DFT results

r²SCAN molecular dynamics predicts that the recoil ejection of SiF2(OH) from the surface of reconstructed amorphous SiO2 with free OH, plus 5.5 HF per nm² (kick along the outward normal to the group SiF2(OH) as a whole, which has 1 Si-O bond to the surface and whose Si lies 1.40 Å below the highest atom, 1.45 nm² cell at 0 K, one trajectory after a recoil of 14.24 eV) (remark: a learned potential made the glass) has a force pulling the SiF2(OH) back (at 127.3 fs) of 0.19 eV/Å, a force pulling the SiF2(OH) back (at 164.8 fs) of 0.03 eV/Å and a force pulling the SiF2(OH) back (at 204.96 fs) of 0.09 eV/Å.